Calculations on Sc₂RbCs₃Br₉ (P-3m1) with r2SCAN+rVV10 yield an energy of formation of -1.97 eV per atom.